DFT results

reaction Zr(cyclo[CCHCHCHCH])(Cp)* → Zr(Cp)* + cyclo[CCHCHCHCH]* on Al-terminated D023-ZrAl3(110); rev-vdW-DF2 (remark: this method puts whole depositions too far uphill; an adsorbate's ring lies on the surface, and has nearly left its metal); reaction energy (each species adsorbed separately) 0.19 eV
surface step Ir(CH3C(O)CHC(CH2)O)(CO)2* → Ir(CO)2* + CH3C(O)CHC(CH2)O* on the Ir(100) surface; RPBE//rev-vdW-DF2 (remark: this method puts whole depositions too far uphill); reaction energy (each species adsorbed separately) -0.25 eV